DFT results

| Formula | System | Functional | Remark | Result |
|---|---|---|---|---|
| amorphous InGaZnO4 of low density (4.75 g/cm³) | O atom (neighbours Zn at 1.84 Å (which has 3 O), Ga at 1.86 Å (4 O), Zn at 2.00 Å (4 O)), defect-free, quenched sample 8, 1 eV broadening, energy scale calibrated to ZnO's measured peak | r2SCAN with a full core hole | not checked against measurements; a learned potential made the glass | oxygen K-edge photoabsorption cross section at peak 1 of 4 1.00 Mb; maximum cross-section σ_max of O K-edge absorption peak 2 of 4 0.80 Mb; maximum cross-section of the 3rd of 4 peaks in the O K-edge absorption spectrum 0.39 Mb; O K-edge absorption cross section at the 4th of 4 peaks 0.40 Mb |
| amorphous Ga2O3 | O atom (neighbours Ga at 1.83 Å (which has 4 O), Ga at 1.89 Å (5 O), Ga at 2.14 Å (5 O); 1.59 Å from the defect) at an O vacancy (charge +2; the missing O was bonded to 3 Ga; nearest metals Ga at 1.4 Å, Ga at 2.0 Å, Ga at 2.3 Å, Ga at 2.7 Å and Ga at 3.3 Å), 1 eV broadening, energy scale calibrated to ZnO's measured peak | LAK with a full core hole on r2SCAN geometries | not checked against measurements; a learned potential made the glass | oxygen K-edge photoabsorption cross section at peak 1 of 4 0.84 Mb; maximum cross-section σ_max of O K-edge absorption peak 2 of 4 0.75 Mb; maximum cross-section of the 3rd of 4 peaks in the O K-edge absorption spectrum 0.91 Mb; O K-edge absorption cross section at the 4th of 4 peaks 0.60 Mb |
| amorphous Ga-Zn-O with Ga:Zn = 2:1 | mean spectrum of 8 random O atoms, quenched sample no. 3, free of defects, convolved with a 1 eV broadening function, energies calibrated on the observed peak of ZnO | r2SCAN with a full core hole | not checked against measurements; a learned potential made the glass | oxygen K-shell absorption cross-section σ at the spectrum's only peak 1.01 Mb |
| amorphous Ga-Zn oxide (Ga:Zn = 1:2) | O atom (neighbours Ga at 1.84 Å (which has 4 O), Ga at 1.84 Å (4 O), Zn at 1.96 Å (4 O)), defect-free, quenched sample 1, 1 eV broadening, energy scale calibrated to ZnO's measured peak | r2SCAN with half a core hole | not checked against measurements; a learned potential made the glass | oxygen K-shell absorption cross-section σ at the spectrum's only peak 1.38 Mb |
| amorphous In-Ga-Zn oxide (In:Ga:Zn = 1:2:1) | O atom (neighbours Ga at 1.83 Å (which has 4 O), Zn at 1.89 Å (4 O), In at 2.08 Å (5 O)), defect-free, quenched sample 6, 1 eV broadening, energy scale calibrated to ZnO's measured peak | r2SCAN with a full core hole | not checked against measurements; a learned potential made the glass | oxygen K-edge photoabsorption cross section at peak 1 of 2 0.80 Mb; maximum cross-section σ_max of O K-edge absorption peak 2 of 2 1.03 Mb |
| amorphous Ga-Zn-O with Ga:Zn = 5:1 | O atom (neighbours Ga at 1.84 Å (which has 4 O), Ga at 1.91 Å (5 O), Ga at 2.03 Å (5 O)), quenched sample no. 4, free of defects, convolved with a 1 eV broadening function, energies calibrated on the observed peak of ZnO | r2SCAN with half a core hole | not checked against measurements; a learned potential made the glass | oxygen K-edge photoabsorption cross section at peak 1 of 2 1.56 Mb; maximum cross-section σ_max of O K-edge absorption peak 2 of 2 0.74 Mb |
| amorphous In-Zn-O with In:Zn = 2:1 | O atom (neighbours Zn at 1.95 Å (which has 4 O), In at 2.10 Å (5 O), In at 2.16 Å (6 O), In at 2.28 Å (6 O)), quenched sample no. 3, free of defects, convolved with a 1 eV broadening function, energies calibrated on the observed peak of ZnO | r2SCAN with a full core hole | not checked against measurements; a learned potential made the glass | oxygen K-edge photoabsorption cross section at peak 1 of 3 0.83 Mb; maximum cross-section σ_max of O K-edge absorption peak 2 of 3 0.99 Mb; maximum cross-section of the 3rd of 3 peaks in the O K-edge absorption spectrum 0.35 Mb |
| amorphous In-Zn-O with In:Zn = 5:1 | O atom (neighbours In at 2.01 Å (which has 5 O), In at 2.08 Å (5 O), In at 2.09 Å (6 O)), quenched sample no. 1, free of defects, convolved with a 1 eV broadening function, energies calibrated on the observed peak of ZnO | r2SCAN with half a core hole | not checked against measurements; a learned potential made the glass | oxygen K-edge photoabsorption cross section at peak 1 of 3 1.14 Mb; maximum cross-section σ_max of O K-edge absorption peak 2 of 3 1.05 Mb; maximum cross-section of the 3rd of 3 peaks in the O K-edge absorption spectrum 0.55 Mb |
| amorphous In-Ga-Zn-O (In:Ga:Zn = 5:1:6) | O atom (neighbours Zn at 1.98 Å (which has 4 O), In at 2.03 Å (6 O), In at 2.06 Å (5 O)), quenched sample no. 5, free of defects, convolved with a 1 eV broadening function, energies calibrated on the observed peak of ZnO | r2SCAN with a full core hole | not checked against measurements; a learned potential made the glass | oxygen K-edge photoabsorption cross section at peak 1 of 3 0.57 Mb; maximum cross-section σ_max of O K-edge absorption peak 2 of 3 1.08 Mb; maximum cross-section of the 3rd of 3 peaks in the O K-edge absorption spectrum 0.88 Mb |
| amorphous In-Ga-O with In:Ga = 1:2 | O atom (neighbours Ga at 1.85 Å (which has 4 O), Ga at 1.90 Å (5 O), In at 2.11 Å (5 O); 2.6 Å from the defect) at an O vacancy (charge +2; the missing O was bonded to 3 Ga; nearest metals Ga at 1.8 Å, Ga at 2.1 Å, Ga at 2.8 Å, In at 3.1 Å and Ga at 3.5 Å), broadening width 1 eV, energies corrected to reproduce the experimental peak in ZnO | r2SCAN with half a core hole | not checked against measurements; a learned potential made the glass | oxygen K-edge photoabsorption cross section at peak 1 of 2 1.46 Mb; maximum cross-section σ_max of O K-edge absorption peak 2 of 2 0.85 Mb |
| amorphous Ga-Zn-O with Ga:Zn = 1:1 | O atom (of a hydroxyl; neighbours Ga at 1.87 Å (which has 4 O), Zn at 2.00 Å (4 O); H at 0.966 Å; 0.97 Å from the defect) at interstitial H (charge +1; as a hydroxyl; nearest metals Ga at 2.4 Å, Zn at 2.6 Å, Ga at 3.2 Å, Zn at 3.4 Å and Zn at 3.6 Å), broadening width 1 eV, energies corrected to reproduce the experimental peak in ZnO | r2SCAN with half a core hole | not checked against measurements; a learned potential made the glass; includes a lasting rearrangement of the glass | oxygen K-edge photoabsorption cross section at peak 1 of 3 1.17 Mb; maximum cross-section σ_max of O K-edge absorption peak 2 of 3 1.25 Mb; maximum cross-section of the 3rd of 3 peaks in the O K-edge absorption spectrum 0.44 Mb |
| amorphous In-Ga-Zn-O (In:Ga:Zn = 3:2:1) | O atom (neighbours In at 2.04 Å (which has 6 O), In at 2.07 Å (5 O), In at 2.12 Å (6 O); 2.58 Å from the defect) at an O vacancy (charge 0; the missing O was bonded to 3 In and 1 Ga; nearest metals Ga at 1.6 Å, In at 2.0 Å, In at 2.6 Å, In at 2.6 Å and In at 3.6 Å), broadening width 1 eV, energies corrected to reproduce the experimental peak in ZnO | r2SCAN with a full core hole | not checked against measurements; a learned potential made the glass | oxygen K-edge photoabsorption cross section at peak 1 of 2 1.02 Mb; maximum cross-section σ_max of O K-edge absorption peak 2 of 2 0.88 Mb |
| amorphous In-Zn-O with In:Zn = 1:5 | O atom (neighbours Zn at 1.84 Å (which has 3 O), Zn at 1.96 Å (4 O), Zn at 1.96 Å (4 O), Zn at 2.21 Å (5 O)), quenched sample no. 6, free of defects, convolved with a 1 eV broadening function, energies calibrated on the observed peak of ZnO | LAK with a full core hole on r2SCAN geometries | not checked against measurements; a learned potential made the glass | oxygen K-edge photoabsorption cross section at peak 1 of 2 0.91 Mb; maximum cross-section σ_max of O K-edge absorption peak 2 of 2 0.60 Mb |
| a-In2O3 | O atom (neighbours In at 2.11 Å (which has 5 O), In at 2.14 Å (5 O), In at 2.33 Å (6 O), In at 2.39 Å (6 O); 2.53 Å from the defect) at an O vacancy (charge +2; the missing O was bonded to 3 In; nearest metals In at 2.3 Å, In at 2.3 Å, In at 2.6 Å, In at 3.0 Å and In at 3.5 Å), broadening width 1 eV, energies corrected to reproduce the experimental peak in ZnO | r2SCAN with a full core hole | not checked against measurements; a learned potential made the glass; includes a lasting rearrangement of the glass | oxygen K-edge photoabsorption cross section at peak 1 of 3 0.88 Mb; maximum cross-section σ_max of O K-edge absorption peak 2 of 3 0.75 Mb; maximum cross-section of the 3rd of 3 peaks in the O K-edge absorption spectrum 0.52 Mb |
| amorphous In-Ga-Zn oxide (In:Ga:Zn = 2:3:1) | O atom (neighbours Ga at 1.85 Å (which has 4 O), Ga at 1.88 Å (5 O), In at 2.14 Å (5 O)), defect-free, quenched sample 2, rearranged to a lower form, 1 eV broadening, energy scale calibrated to ZnO's measured peak | r2SCAN with a full core hole | not checked against measurements; a learned potential made the glass | oxygen K-edge photoabsorption cross section at peak 1 of 3 0.87 Mb; maximum cross-section σ_max of O K-edge absorption peak 2 of 3 0.92 Mb; maximum cross-section of the 3rd of 3 peaks in the O K-edge absorption spectrum 0.38 Mb |
| amorphous In-Ga-Zn-O (In:Ga:Zn = 2:1:3) | O atom (neighbours Zn at 2.10 Å (which has 5 O), In at 2.20 Å (5 O), In at 2.27 Å (5 O), In at 2.33 Å (6 O); 2.66 Å from the defect) at an O vacancy (charge +2; the missing O was bonded to 2 In and 2 Zn; nearest metals Zn at 2.5 Å, Zn at 2.5 Å, In at 2.5 Å, In at 3.0 Å and Zn at 3.1 Å), broadening width 1 eV, energies corrected to reproduce the experimental peak in ZnO | LAK with a full core hole on r2SCAN geometries | not checked against measurements; a learned potential made the glass | oxygen K-edge photoabsorption cross section at peak 1 of 3 1.00 Mb; maximum cross-section σ_max of O K-edge absorption peak 2 of 3 0.76 Mb; maximum cross-section of the 3rd of 3 peaks in the O K-edge absorption spectrum 0.40 Mb |